First-principles data

crystal	symmetry	system	method	remark	result
La2 Pd1 Pt1	Amm2	-	HSEsol	-	density of states within about 0.2 eV of the Fermi energy 0.631 states/eV per atom; mean magnitude of the group velocity on the Fermi surface 5.665 10⁵ m/s
VRuPdAu	Pmmm	-	PET-OMat-S (machine-learned potential)	-	GH 98.48 GPa; VRH Young's modulus 253.2 GPa; Voigt-Reuss-Hill Poisson ratio ν_VRH 0.285; aggregate compressional wave velocity VP 5.082 km/s; polycrystalline transverse sound velocity 2.785 km/s; Debye characteristic temperature from elastic data 375.8 K
Ga2 Ni3 W1	P4/mmm	-	AM05	-	density of states within about 0.2 eV of the Fermi energy 0.602 states/eV per atom
Cd2 Pb4 Sn1 Te7	R3m	-	MACE-MPA-0 (machine-learned potential)	without LO-TO splitting	highest optical phonon frequency at Γ 136 cm-1
Be4Si3CN8	C2	-	PET-OMAD-S (machine-learned potential)	-	average volume per atom 8.1 Å³ per atom
Al1 In2 N4 Sc1	Pmm2	-	PBEsol	without LO-TO splitting	highest optical phonon frequency at Γ 631 cm-1
C2 Si1 Ta2 W1	I4mm	-	MACE-MPA-0 (machine-learned potential)	-	ΔHf -0.17 eV per atom
epsilon1-Cu3Ge	Pmmn	+3% biaxial strain in the (010) plane	PBEsol	doubtful	E_strained − E_unstrained 12.44 meV atom⁻¹
MgZnS2	R-3m	-	HSE06	-	ΔHf -0.99 eV per atom
zinc-blende GaBi	F-43m	-	r2SCAN	-	unit-cell edge length a 6.354 Å; ρ 7.215 g/cm3; average nearest-neighbor distance 2.752 Å; mean interatomic distance between bismuth and its 4 nearest neighbouring atoms 2.752 Å
Hg2 Mg2 S3 Se1	R3m	-2% isotropic strain within the (11-20) plane	PBEsol	-	average volume per atom 24.2 Å³ per atom
MgNiO2	I41/amd	+2% biaxial strain in the (001) plane	LDA	not the ground state	net spin moment 0.23 Bohr magnetons per atom